Simulation summary

1. HoGa [Cmcm]: r²SCAN Ho 5d PDOS at E$_F$ (states/eV/Ho atom) 0.77, Ga 4s PDOS at E$_F$ (states/eV/Ga atom) 0.008, Ga 4p PDOS at E$_F$ (states/eV/Ga atom) 0.26